DFT results

At the r²SCAN level, SnHfPb2O6 (Pmm2, No. 25) shows a directional harmonic mean hole mass ⟨1/mh*⟩⁻¹ of 0.937 m_0.
According to GGA-PBE, Nb2TaK3O9 (Cm, No. 8) (+2% biaxial strain in the (100) plane, other dimensions held) has a directional harmonic mean hole mass ⟨1/mh*⟩⁻¹ of 1.738 m_0.
At the GGA-PBE level, Pb3Hf2SnO9 (P4mm) shows a directional harmonic mean hole mass ⟨1/mh*⟩⁻¹ of 0.745 m_0.
At the GGA-PBE level, Al2Ga3YN6 (P3m1, No. 156) shows a directional harmonic mean hole mass ⟨1/mh*⟩⁻¹ of 0.716 m_0.
In experiments on unstrained SiC (alpha, wurtzite, P63mc), the hole mass is 1 m_e (300 K). According to DFT-LDA, 2H-SiC (P63mc) (-1.5% biaxial strain in the (0001) plane) has a directional harmonic mean hole mass ⟨1/mh*⟩⁻¹ of 0.747 m_0, a total energy per atom referenced to zero strain of 9.230 meV per atom and a direction-averaged in-plane stress σip (positive for tension) of -9.922 GPa.
At the GGA-PBEsol level, cubic HfO2 (Fm-3m) shows a directional harmonic mean hole mass ⟨1/mh*⟩⁻¹ of 0.713 m_0.
At the GGA-PBEsol level, AlGaInN3 (Imm2, No. 44) shows a directional harmonic mean hole mass ⟨1/mh*⟩⁻¹ of 0.551 m_0.
At the revPBE level, Ti2PbSrO6 (P4mm, No. 99) shows a directional harmonic mean hole mass ⟨1/mh*⟩⁻¹ of 0.521 m_0.